Calculated properties

| formula | case | theory | remark | energy relative to the AcB CbA stacking [meV per unit cell] | distance from the top atomic plane of the lower layer to the bottom atomic plane of the upper layer [Å] |
|---|---|---|---|---|---|
| bilayer of BiTeCl (Te-Bi-Cl from the bottom) on BiTeCl (Cl-Bi-Te from the bottom) in AcB AcB stacking | bottom-up stacking notation, uppercase anions | optB86b-vdW | not checked against measurements; sensitive to the choice of valence shells | -16.28 | 3.091 |
| bilayer of BiTeBr (Te-Bi-Br from the bottom) on BiTeBr (Br-Bi-Te from the bottom) in AcB BaC stacking | bottom-up stacking notation, uppercase anions | optB86b-vdW | not checked against measurements; sensitive to the choice of valence shells | 96.45 | 3.965 |